Computed values

Crystal & Space group & Case & Method & net spin within the atom's Voronoi cell [electrons] \\
\hline
4H-silicon carbide & #186 & defect pair of a Si antisite on the C site and a C vacancy, 4H polytype, charge +1, spin 1/2, on the quasi-cubic site of C and the quasi-cubic site of C, about C1 symmetry, nucleus: Si with 3 C at 1.84 to 1.88 Å, with the most spin & r2SCAN on HSE06 geometries & 0.223 \\
α-quartz silicon dioxide & - & defect pair of a Hf substitutional on Si and a native O interstitial, charge -1, spin 1/2, about C1 symmetry, nucleus: Hf with 5 O at 1.94 to 2.05 Å, part of the defect, 2.04 Å from the atom with the most spin & PBEsol on HSE06 geometries & -0.011 \\
Si (silicon) & - & defect pair of Ga at a substitutional site and interstitial C, charge 0, spin 1/2, about C2v symmetry, nucleus: Si with 4 Si at 2.34 to 2.36 Å, 5.25 Å from the atom with the most spin, mean of 4 alike & PBEsol on HSE06 geometries & 0.013 \\
m-hafnia & - & Mo substitutional on Hf, charge +1, spin 1/2, about C1 symmetry, nucleus: Hf with 7 O at 2.04 to 2.28 Å, 3.4 Å from the atom with the most spin & r2SCAN on HSE06 geometries & 0.005 \\